First-principles data

- NaCoF3 (Cmcm), O substituting for F (site 1 of 2), 1 in 18: DFT (PBEsol) (remark: doubtful: the moment doesn't fit the electron count, so bands are partly filled on this k-mesh) density of states within about 0.4 eV of the Fermi level 0.588 states/eV per atom, spin polarisation near the Fermi level -84.67 %, net spin moment of the cell 17.99 μB, largest spin moment on one atom 2.642 μB